DFT results

KIrS2 (space group R-3m), neutral Ir-site vacancy, simulation box of 28 atoms / r2SCAN / net spin moment of the cell: 1 μB / largest spin moment on one atom: 0.067 μB
B20 PtAl (space group P213), Mo substituting for Al, 1 in 16 / r2SCAN / lattice constant a: 4.899 Å / mean distance from the doped site to its 7 nearest neighbours: 2.689 Å / change in volume per atom: 1.268 %
K2Pb2Ge2O7(10-10) surface (space group P-3), slab thickness = 10.0 Å / HSE06 / electron affinity: 1.83 eV
Ta2Mn(001) surface (space group I4/mmm), slab thickness = 9.7 Å / MACE-MPA-0 (machine-learned potential) / surface energy: 2.53 J/m²
SrCu3Ge2 (space group P63/mmc), neutral interstitial Sr, 36-site supercell, all Δμ = 0 relative to the elemental phases / r2SCAN+SOC (remark: doubtful: it includes the strain energy of another functional's geometry) / formation energy: 2.58 eV
CaCu3S3 (space group R-3), substitutional Sr impurity at the Ca site, 1-in-8 replacement / OFR2 / density of states within about 0.4 eV of the Fermi level: 0.656 states/eV per atom
Ca2NI (space group P63/mmc), neutral I-site vacancy, 32-site supercell, all Δμ = 0 relative to the elemental phases / LDA (remark: doubtful: it includes the strain energy of another functional's geometry) / formation energy: 3.96 eV
V2MoAu(110) surface (space group P4/mmm), slab thickness = 8.8 Å / r2SCAN+D3(BJ)+SOC / surface energy: 2.65 J/m²
ScPd4Ga2Al (space group R-3m), (10-10) surface, 6.3 Å film / rev-vdW-DF2 / density of states within about 0.2 eV of the Fermi level: 0.561 states/eV per atom
RaGa2Br6 (space group R3) / rev-vdW-DF2 / hole mass (harmonic mean over directions): 2.369 m_e
CaRu4Sn6 (space group I-42m) / PBEsol / elastic constant C33: 196.9 GPa / elastic constant C44: 64.88 GPa / Poisson's ratio (Hill average): 0.304 / longitudinal speed of sound in a polycrystal: 4.858 km/s / transverse speed of sound in a polycrystal: 2.580 km/s / elastic Debye temperature: 311.7 K
NiMoF6 (space group R-3) / TASK / largest spin moment on one atom: 1.790 μB
BaNiGe2(11-20) surface (space group R-3m), slab thickness = 14.2 Å / r2SCAN / mean distance to the nearest neighbour: 2.648 Å / distance between the film's outermost nuclei: 12.97 Å / shortest distance between two atoms: 2.361 Å
SnPd15Te16 (space group P-3m1) / r2SCAN / lattice constant a: 8.460 Å / lattice constant c: 11.50 Å
CsRbH2Cl4 (space group I422), (100) surface, 14.3 Å film / PET-MAD-S 1.6 (machine-learned potential) / surface energy: 0.12 J/m²
Ti6SnSb2 (space group P-62m) / PET-OMAD-S (machine-learned potential) / formation energy: -0.44 eV per atom
Sn3CuO4, sheet / r2SCAN / lattice constant a: 3.902 Å / lattice constant b: 7.293 Å / height between the outermost atoms: 2.411 Å
La2Cu9Mn3As7 (space group P-6), substitutional Gd impurity at the La site (18-fold site), 1-in-4 replacement / r2SCAN (remark: not the ground state) / density of states within about 0.4 eV of the Fermi level: 0.241 states/eV per atom / spin polarisation near the Fermi level: -8.60 % / net spin moment of the cell: 34.94 μB / largest spin moment on one atom: 6.856 μB
Nb5In2(100) surface (space group C2/m), slab thickness = 14.9 Å / LDA (remark: doubtful: it includes the strain energy of another functional's geometry) / surface energy: 2.17 J/m²
SrSe3 (space group P-421m) / PBEsol / shear modulus (Hill average): 26.26 GPa / Young's modulus (Hill average): 64.82 GPa / elastic constant C11: 69.37 GPa / elastic constant C12: 39.58 GPa / elastic constant C13: 19.69 GPa / elastic constant C33: 71.05 GPa
Rb2VCl3F(100) surface (space group Immm), slab thickness = 4.2 Å / PBEsol (remark: not the ground state) / ionization energy: 2.70 eV
KNiIrCl6 (space group P312), neutral H interstitial defect, simulation box of 27 atoms / r2SCAN / largest shift of a host atom: 0.557 Å
CrB-type VB (space group Cmcm), (100) surface, 6.0 Å film / LDA / surface energy: 4.96 J/m²
MgScPtCu (space group F-43m), substitutional Ni impurity at the Pt site, 1-in-8 replacement / r2SCAN / lattice constant a: 6.379 Å / mean distance from the doped site to its 8 nearest neighbours: 2.728 Å / change in volume per atom: -0.735 %
RaCa2As2(11-20) surface (space group P-3m1), slab thickness = 9.7 Å / HISS / ionization energy: 4.04 eV
Ta4IrCo (space group P4/mcc) / PBEsol / computed band gap: 0.00 eV
CuAlF6 (space group R-3), neutral H interstitial defect, 32-site supercell, all Δμ = 0 relative to the elemental phases / PET-OMat-S (machine-learned potential) / formation energy: -2.06 eV
tricobalt boride(100) surface (space group Pnma), slab thickness = 10.2 Å / r2SCAN / work function: 4.48 eV
TaNb6Mo2 (space group C2/m), (001) surface, 9.2 Å film / PBEsol / work function: 3.77 eV
YZr2Ga (space group Cmcm) / LDA / density of states within about 0.2 eV of the Fermi level: 1.131 states/eV per atom
CuCN2 (space group Cmcm) / rev-vdW-DF2 / formation energy: 0.29 eV per atom
FrLi2As (space group Pmmn) / r2SCAN+D3(BJ)+SOC / formation energy: -0.71 eV per atom